Simulation summary

## Co2TlF6 (P1)
DFT (r2SCAN) results
largest single-site spin moment (m_max): 2.780 μ_B